Formula & Space group & Case & Functional & Result \\
\hline
Na$_{7}$TlCl$_{8}$ & Fm$\bar{3}$m & - & r²SCAN+rVV10 & net magnetic moment 0.00 μB/atom \\
MnV2O7 & P21 & - & r²SCAN+U & calculated band gap 2.10 eV \\
TiSi$_{2}$N$_{4}$ & P2$_{1}$/m & - & r2SCAN & net magnetic moment 0.00 μB/atom \\
Hf$_{4}$Zr$_{2}$Sn$_{3}$N$_{4}$ & P3m1 & - & r2SCAN & bulk modulus 158 GPa \\
AgC$_{4}$N$_{3}$ & Ima2 & - & r²SCAN+rVV10 & formation energy 0.51 eV/atom \\
Sc$_{16}$Ni$_{3}$Pd$_{5}$ & R3m & H interstitial & r2SCAN & binding energy of one added H atom 1.03 eV; volume that one added H atom takes up -0.7 Å³; change of the cell's net moment with one H atom added 0.00 μB \\
Ba$_{9}$Sb$_{2}$Te$_{6}$ & P$\bar{3}$1m & neutral Te vacancy & r²SCAN+rVV10 & change of the net moment by a vacancy 1.98 μB \\
CaRh2B2 & Fddd & (101) surface & r2SCAN & surface energy 1.63 J/m2 \\
Th2Co2In & P4/mbm & - & r2SCAN & net magnetic moment 0.00 μB/atom \\
SrRu$_{2}$Al$_{2}$B & P4/mmm & - & r2SCAN & formation energy -0.52 eV/atom \\
Tl2OsO6 & P42/mnm & - & r2SCAN & volume 13.4 Å³/atom \\
SrTa2O6 & P-31m & F on O's site & the study of a defect in HSE06 (on r²SCAN's structures) & dopant donor level below the conduction-band bottom, by HSE06 0.97 eV; defect's acceptor level by HSE06, above the valence-band top 5.11 eV; defect's deepest level by HSE06, from the nearer band edge 0.97 eV \\
Pd$_{3}$Cu & Cmmm & (201) surface plane & r2SCAN & adsorption energy of F by r2SCAN 0.19 eV \\
Ge$_{3}$Te$_{2}$O$_{12}$ & P2$_{1}$3 & - & HSE06 & calculated band gap 3.93 eV \\
SrB$_{5}$C$_{2}$N$_{3}$ & Cmcm & - & r2SCAN & net magnetic moment 0.00 μB/atom \\
Gd2GaAlO6 & P21/c & (010) surface, against: GaN & band alignment (HSE06, as a correction to r²SCAN) & barrier for electrons from GaN by HSE06 2.30 eV; barrier for holes from GaN by HSE06 1.32 eV; limiting barrier from GaN by HSE06 at the most stable face 1.32 eV \\